At the r2SCAN meta-GGA level, Zr3Rh2Ga4 [P-6] (at 8 GPa) shows a ΔV/V of -4.805 %.
According to PET-OMAD-S (machine-learned potential), ordered Cd₀.₇₅Mg₀.₂₅Se₀.₆₂₅Te₀.₃₇₅ [P3m1] has a softest optical mode frequency at q = 0 (negative if unstable) of 15.89 cm⁻¹.
According to r2SCAN meta-GGA, Pd₈Mo [I4/mmm] ((001) in-plane biaxial strain of +1.5%) has a mean atomic volume of 15.0 Å³ per atom.
At the r2SCAN+D3(BJ) level, PtHf₂S₂Se₄ [Cm] (uniaxial strain ∥ [001]: +2%) shows a m_e* of 1.68 m_e.
According to r2SCAN+rVV10, Sn₂CuNi₈Ag [P3m1] has a mean atomic volume of 12.4 Å³ per atom.
According to HSE06+BSE, C₃ClN [P2₁/m] (3 GPa) has a ground-state direct-exciton binding energy of 2.086 eV and a refractive index n at 589 nm with electron-hole interaction of 2.078.
At the mBJ level, TlSe-type InTlTe₂ ((100) in-plane biaxial strain of -3%) shows a theoretical VBM–CBM gap of 1.05 eV. In experiments on unstrained InTlTe2 (I4/mcm), the band gap is 0.86 eV (indirect).
At the PBEsol+D3 level, Zn2SSe [R3m] (at 1.5 GPa) shows a m_e* of 0.14 m_e.